DFT results

With PBEsol, we obtain for a calcium substitutional on barium (Ca_Ba) in Bi3TiBa in No. 194 (substitution level 1/6) a substitution energy E_sub of 1.01 eV.

Calculations on a fluorine substitutional on boron (F_B) in hexagonal magnesium diboride (substitution level 1/48) with BEEF-vdW (remark: doubtful: it includes the strain energy of another functional's geometry) yield a substitution energy E_sub of -1.40 eV.

With r2SCAN, we obtain for Sb substituting for S (site 3 of 4) in MgMo3S4 in P-1 (1 in 16) a substitution energy E_sub of 2.76 eV.

With LDA, we obtain for a nickel substitutional on rhodium (Ni_Rh) in Rh3Pu in No. 221 (substitution level 1/24) (remark: doubtful: the cells may be in different spin or electronic states, so their differences needn't come from the stated change) a substitution energy E_sub of -6.48 eV.

With PET-MAD-S 1.6 (machine-learned potential), we obtain for a bismuth substitutional on silicon (Bi_Si) (site 2 of 2) in ZrHf2Co6Si6 in No. 69 (substitution level 1/18) a substitution energy E_sub of 4.11 eV.

Calculations on a cobalt substitutional on nickel (Co_Ni) in Ni2NbSi2 in No. 139 (substitution level 1/10) with TM (remark: doubtful: it includes the strain energy of another functional's geometry) yield a substitution energy E_sub of 0.18 eV.

Calculations on As substituting for S (site 6 of 8) in Ta2WVS8 in P3m1 (1 in 24) with HSE06+D3(BJ) (remark: doubtful: it includes the strain energy of another functional's geometry) yield a substitution energy E_sub of 2.25 eV.

Calculations on a rhenium substitutional on ruthenium (Re_Ru) in double perovskite RuLa2NaO6 (substitution level 1/4) with PBEsol (remark: not the ground state) yield a substitution energy E_sub of -2.50 eV.

Calculations on a tin substitutional on gallium (Sn_Ga) in GaCu2RuSc4 in No. 166 (substitution level 1/4) with r2SCAN+SOC yield a substitution energy E_sub of 0.09 eV.

Calculations on an aluminum substitutional on germanium (Al_Ge) in V2Ta2GeSi in No. 99 (substitution level 1/4) with SOGGA (remark: doubtful: it includes the strain energy of another functional's geometry) yield a substitution energy E_sub of 0.96 eV.

With vdW-DF-C09, we obtain for a cadmium substitutional on copper (Cd_Cu) in tricopper nitride (Cu3N) in No. 221 (substitution level 1/24) (remark: doubtful: it includes the strain energy of another functional's geometry) a substitution energy E_sub of 0.21 eV.

Calculations on a tantalum substitutional on indium (Ta_In) in TlSe-type GaInTe2 in No. 140 (substitution level 1/8) with PBEsol (remark: doubtful: the cell's symmetry or starting geometry may have kept it from a lower structure) yield a substitution energy E_sub of 2.91 eV.

Calculations on a copper substitutional on cobalt (Cu_Co) (16-fold site) in Co5Zr in No. 216 (substitution level 1/20) with r2SCAN yield a substitution energy E_sub of 0.06 eV.

With PET-MAD-S 1.6 (machine-learned potential), we obtain for a platinum substitutional on ruthenium (Pt_Ru) in Al3Ru2 in No. 139 (substitution level 1/10) a substitution energy E_sub of -0.88 eV.

With rVV10, we obtain for a Br substitutional on As in zinc-blende GaAs in F-43m, no. 216 (on 1 of 27 sublattice sites) (remark: doubtful) a substitution energy E_sub of 0.36 eV.

With PET-MAD-S 1.6 (machine-learned potential), we obtain for a silicon substitutional on carbon (Si_C) in Nb2CSSe in No. 156 (substitution level 1/7) (remark: doubtful: it includes the strain energy of another functional's geometry) a substitution energy E_sub of 2.00 eV.

With optB88-vdW, we obtain for N substituting for O in Ba2TiMoO6 in I4/mmm (1 in 18) (remark: doubtful: it includes the strain energy of another functional's geometry) a substitution energy E_sub of 2.83 eV.

With HSE06, we obtain for a palladium substitutional on nickel (Pd_Ni) (site 1 of 2) in kagome-staircase nickel orthovanadate (substitution level 1/6) (remark: doubtful: it includes the strain energy of another functional's geometry) a substitution energy E_sub of 3.66 eV.

With r2SCAN+SOC, we obtain for a silver substitutional on ruthenium (Ag_Ru) (next to 8 Al, 2 Co, 1 Ni and 3 Ru) in Al6Ni2CoRu3 in No. 38 (substitution level 1/6) a substitution energy E_sub of 1.60 eV.

Calculations on Bi substituting for Hf in Ba3Hf2ZrO9 in P-3m1 (1 in 6) with r2SCAN yield a substitution energy E_sub of 9.16 eV.

With BEEF-vdW, we obtain for a nickel substitutional on platinum (Ni_Pt) in PtIr3 in No. 123 (substitution level 1/8) a substitution energy E_sub of -0.03 eV.

With r2SCAN, we obtain for a copper substitutional on niobium (Cu_Nb) in A15 PtNb3 in No. 223 (substitution level 1/24) a substitution energy E_sub of 0.66 eV.

With PBEsol, we obtain for a gallium substitutional on cadmium (Ga_Cd) in CdSr2O3 in No. 44 (substitution level 1/5) a substitution energy E_sub of -0.84 eV.

Calculations on a hafnium substitutional on tantalum (Hf_Ta) (12-fold site) in Ta3B2 in No. 127 (substitution level 1/24) with HSE06 yield a substitution energy E_sub of 1.05 eV.